1. V_O near the a-Hf0.5Zr0.5O2/a-SiO2 interface, 1.2 Å into the a-Hf0.5Zr0.5O2 from interface 1: r2SCAN (remark: one site in one model; a metastable level in HSE06; a nearby site is lower; a lower state of another sort isn't counted; a lower structure may be missing; the same calculation in HSE06 missed its lab check) (+2/+1) charge transition level above the a-Hf0.5Zr0.5O2 VBM 3.22 eV